DFT results

Crystal, Case, Functional, Remark, Dissociation energy at 0 K [eV]
the gas-phase dissociation W(CO)4(N2) → W(CO)4 + N2, -, ωB97M-V//ωB97X-D3(BJ), not checked against measurements, 0.95
gas-phase MnCl3 fragmenting into MnCl2 and atomic chlorine, -, r2SCAN-D4//ωB97X-D3(BJ), not checked against measurements, 2.23
gas-phase dissociation SiMe(NH2)2 → SiMe(NH2) + NH2, -, B2GP-PLYP-D3(BJ)//ωB97X-D3(BJ), not checked against measurements, 2.82
gas-phase V(O)H fragmenting into VO and atomic hydrogen, -, ωB97M-V//ωB97X-D3(BJ), not checked against measurements, 2.60
gas-phase dissociation ZnMe(dmp) → Zn(dmp) + CH3, dmp: 3-dimethylaminopropyl, B2GP-PLYP-D3(BJ)//ωB97X-D3(BJ), not checked against measurements, 3.11
the gas-phase dissociation MoCpCl2 → MoCl2 + Cp, -, ωB97M-V//ωB97X-D3(BJ), not checked against measurements, 3.79
gas-phase dissociation P(OEt)3 → P(OEt)2 + OEt, -, B2GP-PLYP-D3(BJ)//ωB97X-D3(BJ), not checked against measurements; a structure keeps a stray imaginary mode, 3.90
the gas-phase dissociation RhO → Rh + O, -, B2GP-PLYP-D3(BJ)//ωB97X-D3(BJ), not checked against measurements; a ground state's spin is unsure; an atom's spin-orbit lowering may be too small, 4.26
gas-phase dissociation iPrNH2 → iPr + NH2, parent molecule: isopropylamine, PBE0-D3(BJ)//ωB97X-D3(BJ), not checked against measurements, 3.45
gas-phase AlHCl2 fragmenting into AlCl2 and atomic hydrogen, -, B2GP-PLYP-D3(BJ)//ωB97X-D3(BJ), not checked against measurements, 3.47
gas-phase dissociation Cu(acac)2 → Cu(acac) + acac, acac: acetylacetonato, PBE0-D3(BJ)//ωB97X-D3(BJ), not checked against measurements, 3.17
removal of CF3 from gaseous Al(CF3)2 to leave Al(CF3), -, B2GP-PLYP-D3(BJ)//ωB97X-D3(BJ), not checked against measurements, 1.57
gas-phase dissociation GeH3(SMe) → GeH3 + SMe, -, ωB97M-V//ωB97X-D3(BJ), not checked against measurements, 3.12
the gas-phase dissociation MoCl4(NEt2) → MoCl4 + NEt2, -, ωB97M-V//ωB97X-D3(BJ), not checked against measurements, 1.75
gas-phase dissociation Hf(NMe2)3(OH) → Hf(NMe2)2(OH) + NMe2, -, PBE0-D3(BJ)//ωB97X-D3(BJ), not checked against measurements, 3.91
gas-phase ZrF3 fragmenting into ZrF2 and atomic fluorine, -, ωB97M-V//ωB97X-D3(BJ), not checked against measurements; a ground state's spin is unsure, 6.94
the gas-phase dissociation nPrNH2 → NH2CH2CH2 + CH3, parent molecule: propylamine, ωB97M-V//ωB97X-D3(BJ), not checked against measurements, 3.79
the gas-phase dissociation GaCl(OH) → GaCl + OH, -, r2SCAN-D4//ωB97X-D3(BJ), not checked against measurements, 2.18
the gas-phase dissociation PMe → P + CH3, -, PBE0-D3(BJ)//ωB97X-D3(BJ), not checked against measurements, 2.81
removal of NH3 from gaseous GaCl2(NH3) to leave GaCl2, -, PBE0-D3(BJ)//ωB97X-D3(BJ), not checked against measurements, 0.93
removal of OH from gaseous WF3(OH) to leave WF3, -, ωB97M-V//ωB97X-D3(BJ), not checked against measurements; a ground state's spin is unsure, 4.63
the gas-phase dissociation NbFCl2 → NbFCl + Cl, -, CCSD(T)//ωB97X-D3(BJ), not checked against measurements, 4.36
the gas-phase dissociation Si(iBu)F2 → Si(iBu)F + F, -, r2SCAN-D4//ωB97X-D3(BJ), not checked against measurements, 5.46
the gas-phase dissociation ZrClBr → ZrBr + Cl, -, CCSD(T)//ωB97X-D3(BJ), not checked against measurements; a ground state's spin is unsure, 5.44
gas-phase dissociation RuCpEt → RuEt + Cp, -, r2SCAN-D4//ωB97X-D3(BJ), "not checked against measurements; a species has a lower, rearranged form", 4.10
dissociation of gaseous BaCl into Ba and Cl atoms, -, PBE0-D3(BJ)//ωB97X-D3(BJ), not checked against measurements, 4.77
gas-phase dissociation SiMe(OMe)2 → SiMe(OMe) + OCH3, -, ωB97M-V//ωB97X-D3(BJ), not checked against measurements, 3.13
reaction As2H4(g) → 2 AsH2(g), parent molecule: diarsane, PBE0-D3(BJ)//ωB97X-D3(BJ), not checked against measurements, 2.08
gas-phase AsO(OH)2 fragmenting into As(OH)2 and atomic oxygen, -, B2GP-PLYP-D3(BJ)//ωB97X-D3(BJ), not checked against measurements, 3.47
gas-phase CoHF fragmenting into CoH and atomic fluorine, -, B2GP-PLYP-D3(BJ)//ωB97X-D3(BJ), not checked against measurements; spin-contaminated; an electronic state is unsure, 5.50
gas-phase dissociation AlMe2(OH2) → AlMe2 + H2O, -, r2SCAN-D4//ωB97X-D3(BJ), not checked against measurements, 0.56
removal of CO from gaseous Ni(CO)(PF3) to leave Ni(PF3), -, PBE0-D3(BJ)//ωB97X-D3(BJ), not checked against measurements, 1.95